DFT results

1. monoclinic CaSb₂ (space group P2₁/m): r2SCAN+rVV10 states at the Fermi level per eV per atom of its element (Ca 3d) 0.11, states at the Fermi level per eV per atom of its element (Sb 5s) 0.024, states at the Fermi level per eV per atom of its element (Sb 5p) 0.21